With GGA-PBEsol, we obtain for cubic CmNi2 (Fd-3m, no. 227) (remark: not the ground state) a formation energy from the elements of -0.4 eV/atom.

Calculations on rhombohedral CdPb2Zn2Se5 (R3m, no. 160) with LDA (remark: doubtful: it includes the strain energy of another functional's geometry) yield a formation energy from the elements of -0.4 eV/atom.